## 2-atom Cu cluster on Ru(0001), with a full layer of H in fcc hollows, lowest form found, unreacted with the surface
GGA-PBEsol results
remark: the same calculation in r2SCAN+rVV10 missed its lab check; rests on an intact structure that is metastable against reacting with the surface
binding energy per atom against isolated adatoms (positive if bound): 0.19 eV
energy to detach one atom as an isolated adatom: 0.38 eV
energy per atom relative to the bulk metal: 1.07 eV
binding energy per atom against free atoms (positive if bound): 3.01 eV

## a-InGaZnO$_{4}$ at a low density of 5.24 g/cm³, In atom (bonded to 6 O; 2.87 Å from the defect) at interstitial H (charge +1; as a hydroxyl; nearest metals Ga at 2.5 Å, Zn at 2.7 Å, In at 2.9 Å, Ga at 3.0 Å and In at 3.0 Å)
r²SCAN results
remark: not checked against measurements; a learned potential made the glass; without the cell's charged background, about 0.2 eV higher per unit of positive charge; with the core hole its sign may differ
initial-state In 1s binding-energy shift (relative to its element's mean in the defect-free film): 0.89 eV
initial-state In 1s binding-energy shift (relative to the same atom without the defect): 0.38 eV

## low quartz (silicon(IV) oxide), Mg substitutional on Si complexed with an O-site vacancy, charge -1, spin 1/2, about C1 symmetry, nucleus: Si with 3 O at 1.61 to 1.62 Å, with the most spin
HSE results
remark: the isotropic part lacks core polarization
principal ²⁹Si hyperfine value (smallest in size): -939 MHz
principal ²⁹Si hyperfine value (middle in size): -940 MHz
principal ²⁹Si hyperfine value (largest in size): -1102 MHz

## AlI3 adsorbed on Mo(111)
rev-vdW-DF2 results
shortest bond from adsorbate Al to surface Mo: 2.66 Å
shortest bond from adsorbate I to surface Mo: 2.73 Å
longest Al-I bond length within the adsorbate: 2.91 Å

## Si$_{3}$N$_{4}$ on (001) silicon, N atom (bonded to 3 Si at 1.71 to 1.76 Å; 2.6 Å from the defect's centre; 0.1 Å into the amorphous Si3N4 from the interface) at an N dangling bond (backed by two Si) with O in place of the N (charge 0; 0.6 Å into the amorphous Si3N4 from the interface) in a stack
r2SCAN ΔSCF on HSE06 geometries results
remark: atoms' shifts narrowly missed their lab check; one small model of the interface
core-level N 1s binding-energy shift (relative to the same atom without the defect): -0.22 eV

## gas-phase dissociation Si(allyl)(OMe)3 → Si(allyl)(OMe)2 + OCH3
r2SCAN-D4//ωB97X-D3(BJ) results
remark: not checked against measurements
bond dissociation energy at 0 K: 4.66 eV

## reaction [VO$_{2}$(OH)$_{2}$]⁻ + C$_{6}$H$_{6}$O$_{2}$ ⇌ [VO$_{2}$(C$_{6}$H$_{5}$O$_{2}$)(OH)]⁻ + H$_{2}$O in aqueous solution, ligand, in any protonation state: catecholate
r2SCAN-D4/SMD//B3LYP-D4 with no outer waters results
remark: not checked against measurements, and ωB97M-V/SMD's mean absolute error on binding constants is 8.1 log units
log10 of the equilibrium constant at 25 °C: 0.6

## [Al(CH$_{3}$CH(CH$_{2}$)CH$_{3}$)3F] adsorbed on a γ-TiAl(110) slab terminated by Al atoms
r2SCAN+rVV10//rev-vdW-DF2 results
remark: the same calculation in rev-vdW-DF2 missed its lab check; the slab's lower magnetic state isn't used
formation energy (against Al(s), CH4(g), HF(g) and H2(g)): 5.41 eV

## non-crystalline In–Ga–Zn oxide with [In]:[Ga]:[Zn] = 2:1:2, In atom (bonded to 6 O at 2.17 to 2.38 Å), defect-free, quenched sample 1
LAK on r2SCAN geometries results
remark: such values missed their lab check, which had only other elements; a learned potential made the glass
quadrupole coupling C_Q of ¹¹⁵In: 178 MHz

## the reaction Rh(acac)(CO)2* → Rh(CO)2* + acac* on Rh(111) precovered with 10.2 H per nm², 1.57 nm² cell, acac: acetylacetonate
optB88-vdW//rev-vdW-DF2 results
remark: the same calculation in rev-vdW-DF2 missed its lab check on clean surfaces' barriers; the barrier may be too high, as the path starts above the reactants' lowest state
activation barrier from the adsorbed reactant: 1.44 eV
energy of the transition state relative to the gas-phase reactant: -1.52 eV
energy of the transition state less that on the clean surface, both relative to the gas: 0.77 eV

## non-crystalline In–Ga–Zn oxide with [In]:[Ga]:[Zn] = 2:2:1, O atom (bonded to 1 In and 2 Ga at 1.82 to 2.14 Å), defect-free, quenched sample 5
LAK on r2SCAN geometries results
remark: such values missed their lab check; a learned potential made the glass; the sign means little, as η is near 1
quadrupole coupling C_Q of ¹⁷O: -4.46 MHz

## first transition state in the aqueous cleavage of the Ge-Si bond of Ge(SiH3)(OH)2-SiH3 (a cluster model of SiGe) by two HF, 3 further explicit waters, etchant at 1 mol/L, its parts already together, direct path with no adduct; at this point: Ge-F forms and Ge-Si breaks
B3LYP-D4/C-PCM results
Ge-Si distance (bond to the leaving group): 3.673 Å
magnitude of the imaginary frequency: 46 cm-1
Ge-F distance (forming bond): 1.806 Å
angle between the forming bond and the bond to the leaving group: 161 degrees